Computed values

* LiAlSi in F-43m, +2% biaxial strain in the (110) plane: MACE-MPA-0 (machine-learned potential) (remark: without LO-TO splitting) maximum zone-center phonon frequency (no LO-TO splitting) 340 1/cm